DFT results

Calculations on YScIr [Pnma] with DFT-PBEsol yield a lowest optical phonon at the zone centre (negative if imaginary) of 38.68 cm⁻¹.
With DFT-PBEsol, we obtain for MnPt2Ta [I4/mmm, #139] a lowest optical phonon at the zone centre (negative if imaginary) of 111.0 cm⁻¹.
Calculations on Ta2Mo3 [R-3m] with EAM (force field) yield a lowest optical phonon at the zone centre (negative if imaginary) of 128.7 cm⁻¹.
Calculations on Au3Mg5 [I4/mcm, #140] with DFT-PBEsol yield a lowest optical phonon at the zone centre (negative if imaginary) of 38.43 cm⁻¹.
Calculations on Pt4Cu [I4/m] with DFT-PBEsol yield a lowest optical phonon at the zone centre (negative if imaginary) of 103.6 cm⁻¹.
With PET-OMat-S (machine-learned potential), we obtain for N3Zr4 [I4/mmm, #139] a lowest optical phonon at the zone centre (negative if imaginary) of 177.6 cm⁻¹.
With DFT-PBEsol, we obtain for Zr2Ti3Si4 [P21/c] a lowest optical phonon at the zone centre (negative if imaginary) of 149.5 cm⁻¹.
With DFT (LDA), we obtain for TiSn2S6 [P-31m] (remark: doubtful: it relaxed to a cell whose proportions differ from the given one's by over 8%) a lowest optical phonon at the zone centre (negative if imaginary) of -65.13 cm⁻¹.
Calculations on BaIr2Sn2 [I4/mmm] with DFT-PBEsol yield a lowest optical phonon at the zone centre (negative if imaginary) of 73.27 cm⁻¹.
Calculations on TaNbMoP3 [Amm2] with PET-MAD-S 1.6 (machine-learned potential) yield a lowest optical phonon at the zone centre (negative if imaginary) of 100.1 cm⁻¹.
With PET-OMat-S (machine-learned potential), we obtain for Al3Pt2Ru2Ti [P4mm, #99] a lowest optical phonon at the zone centre (negative if imaginary) of 67.61 cm⁻¹.
Calculations on La2Rh [R-3m] with DFT-PBEsol (remark: doubtful: it relaxed to a cell whose proportions differ from the given one's by over 8%) yield a lowest optical phonon at the zone centre (negative if imaginary) of 73.99 cm⁻¹.
With PET-OMat-S (machine-learned potential), we obtain for ZrCoGe [P4/nmm] a lowest optical phonon at the zone centre (negative if imaginary) of 118.5 cm⁻¹.
With PET-OMat-S (machine-learned potential), we obtain for Co4PtAl5 [P4/mmm] a lowest optical phonon at the zone centre (negative if imaginary) of 59.36 cm⁻¹.
Calculations on Mg6SSe5 [C2/m, #12] with MACE-MPA-0 (machine-learned potential) yield a lowest optical phonon at the zone centre (negative if imaginary) of 90.73 cm⁻¹.
With DFT (LDA), we obtain for HgSe2Sn [R3m, #160] a lowest optical phonon at the zone centre (negative if imaginary) of 28.80 cm⁻¹.